Calculated properties

Sb$_{2}$Te$_{2}$Se in Cm / r2SCAN+rVV10 (remark: doubtful: it includes the strain energy of another functional's geometry) / ΔE$_{mix}$ vs. R$\bar{3}$m Sb$_{2}$Te$_{3}$ and R$\bar{3}$m Sb$_{2}$Se$_{3}$: 9.661 meV/atom